4H-carborundum, Be–P complex (Be$_{Si}$–P$_{C}$), 4H polytype, charge 0, spin 1/2, on the hexagonal site of Si and the quasi-cubic site of C, about C1 symmetry, nucleus: Si with 4 C at 1.86 to 1.90 Å, 4.56 Å from the atom with the most spin | PBEsol on HSE06 geometries | local spin population from Voronoi analysis: 0.014 electrons
amorphous Ga$_2$O$_3$, O atom (bonded to 3 Ga; 2.41 Å from the defect) at an O vacancy with one H 2.6 Å away (charge -1; as H on metal; the missing O was bonded to 4 Ga; the metals nearest to the vacant site are Ga at 1.5 Å, Ga at 1.8 Å, Ga at 2.3 Å, Ga at 2.3 Å and Ga at 3.3 Å) | HSE06 on r²SCAN geometries (remark: such values missed their lab check; a learned potential made the glass; metals trap two of the electrons) | nuclear quadrupole coupling constant C_Q of ¹⁷O: 5.75 MHz
Ag segregated to the coincidence interface between Mo(110) and Si-terminated 3C-SiC(111), one solute atom per 0.84 nm², matched at 6:5 surface cells, rotated by 19.5°, SiC strained by 2.3% and 0.2% | RPBE (remark: the same calculation in r2SCAN missed its lab check; an idealized interface, with no sites tried inside the SiC) | Δ(2γ_int) per solute atom in the Rice-Wang model, solute on the Mo fracture surface (negative = embrittling): -1.18 eV
vanadium disilicide (VSi$_2$) (space group P6$_2$22, hexagonal), C40 structure, in shear on (0001) along [01-10], other stresses relaxed | r2SCAN | bond length d of the most stretched Si–Si pair at a shear strain of 17.5%: 2.623 Å | bond length d of the most stretched Si–Si pair at a shear strain of 21%: 2.655 Å | bond length d of the most stretched Si–Si pair at a shear strain of 22.8%: 2.656 Å | bond length d of the most stretched Si–Si pair at a shear strain of 24.5%: 2.609 Å
product complex of the gas-phase protolysis Mo(CH2CHCH2)Cp(CO)2 + CH3CH(CH3)OH → Mo(CH3CH(CH3)O)Cp(CO)2 + CH3CHCH2, singlet | ωB97X-D3(BJ) | Mo–C distance (bond broken in the reaction): 2.31 Å | Mayer bond index of the Mo-C bond that the reaction cleaves: 1.33 | H–O distance (bond broken in the reaction): 3.39 Å | Mayer bond index of the H-O bond that the reaction cleaves: 0.00 | molybdenum–oxygen distance for the bond that the reaction forms: 2.03 Å | Mayer bond order of the Mo–O bond formed in the reaction: 0.74
hydroxylated α-Al2O3(0001), with 15.3 bridging OH per nm², C atom (in a molecule with no bond to the surface; bonded to 3 H and C; one of 6 alike) of intact adsorbed 2,2,6,6-tetramethyl-3,5-heptanedione (enol), coverage 0.73 per nm² | r²SCAN+rVV10 | internuclear distance of the carbon-hydrogen bond: 1.09 Å | C–C bond length: 1.54 Å | height above the topmost non-hydrogen atom of the adsorbate-free surface: 3.0 Å
amorphous Ga-Zn oxide (Ga:Zn = 1:2), O atom (bonded to 4 Zn; 4.00 Å from the defect) at interstitial H (charge -1; as a hydroxyl; nearest metals Zn at 2.2 Å, Zn at 2.4 Å, Zn at 2.4 Å, Zn at 2.4 Å and Zn at 2.7 Å) | r2SCAN (remark: not checked against measurements; a learned potential made the glass; metals trap two of the electrons, and in HSE06 such forms are almost never as stable as charge +1; includes a lasting rearrangement of the glass; without the cell's charged background, about 0.2 eV higher per unit of positive charge; with the core hole its sign may differ) | initial-state O 1s core-level shift (CLS) from the mean O binding energy in the defect-free film: -0.29 eV | initial-state O 1s core-level shift (CLS) from the same atom's binding energy in the pristine structure: -0.08 eV
SiHCl$_3$* → SiHCl$_2$* + Cl* on Mo$_3$Si(110), Si-terminated, 3.7 PF$_3$ nm⁻² precoverage, 1.35 nm² cell | RPBE//rev-vdW-DF2 (remark: a lower path, on which other bonds change too, may exist) | transition-state energy relative to the separately adsorbed products: 0.86 eV
amorphous In-Zn oxide (In:Zn = 1:3), Zn atom (bonded to 4 O; 3.89 Å from the defect) at an O vacancy (charge 0; the missing O was bonded to 3 In and 1 Zn; nearest metals In at 1.8 Å, In at 2.0 Å, Zn at 2.5 Å, In at 2.7 Å and In at 3.5 Å) | HSE06 on r²SCAN geometries (remark: such values missed their lab check; a learned potential made the glass; it may ionize in a larger cell) | C_Q(⁶⁷Zn): 27.2 MHz
cleavage of the Zr–O bond by HCl in water for the Zr(OH)$_2$F-OZr(OH)$_3$ cluster model of ZrO$_2$, 3 further explicit waters, etchant at 1 mol/L, its parts already together, a path on which the metal first binds the new group | ωB97M-V/SMD//B3LYP-D4 (remark: this method missed its lab check; the metal has fewer neighbors than in many solids, so may react far more easily than its film; the metal may hold too few waters; ωB97M-V's barriers on metals are below measured ones; forms with a further bridge, which can be much lower, were left out) | overall free-energy barrier ΔG‡ (25 °C, largest climb from the reactants or any earlier minimum, even an off-pathway one): 54.4 kJ/mol
amorphous SiO$_2$ (densified), reaction Si-O + H2 → Si-H + H-O of one molecule with one Si-O bond, at one 1.61 Å bond picked as typical, with the attacked Si bonded to 4 O, and the leaving O to 2 Si at an angle of 142° to the bond | r²SCAN+rVV10 (remark: the glass is a bond-switching model) | zero-point correction ΔE$_{ZPE}$ for the intact molecule adjacent to the bond before reaction (vs. isolated molecule and pristine glass): 0.08 eV | ZPE correction to the TS energy (relative to the gas-phase molecule and the empty glass): 0.15 eV | ΔE$_{ZPE}$ for the reaction (starting from the free gas and the empty glass): 0.26 eV
wolfram (W) (space group Pm$\bar{3}$n, cubic), A15 structure, in tension along [111], other stresses relaxed | r2SCAN | tensile stress (true) at 15% extension: 30.3 GPa | tensile stress (true) at 17.5% extension: 31.0 GPa | tensile stress (true) at 20% extension: 30.6 GPa | tensile stress (true) at 22.5% extension: 30.3 GPa